{"formula": "Zr2V3W", "sg": "R-3m", "xc": "PBEsol", "bulk modulus [GPa]": 171}
{"formula": "Ti2RhPtGa2", "sg": "P-6m2", "xc": "PET-OMat-S (machine-learned potential)", "bulk modulus [GPa]": 154}
{"formula": "YAuCuIn", "sg": "F-43m", "xc": "PET-MAD-S 1.6 (machine-learned potential)", "bulk modulus [GPa]": 80}
{"formula": "CoPt2Si3", "sg": "P21/m", "xc": "PET-OMat-S (machine-learned potential)", "bulk modulus [GPa]": 189}